## (SH + H)/Ge(100)-(2×1) (one pair on each dimer, every SH on the same side of the row), etch step (*Ge)2(*GeH)Ge(SH) + HF(g) → (*Ge)2(*GeH)GeF + H2S(g) (HF replacing SH), at the Ge that loses its 2.27 Å bond, starting from S at 2.27 Å and Ge at 2.45, 2.46, 2.51 Å, 1.28 nm² surface cell
r²SCAN+rVV10 results
zero-point energy term ΔZPE in the reaction barrier from the adsorbed state: -0.09 eV
ZPE correction to ETS (referenced to the separated reactants): -0.02 eV
zero-point energy term in the adsorption energy of the pre-reaction complex: 0.07 eV
ΔE_ZPE (separated reactants → separated products): -0.04 eV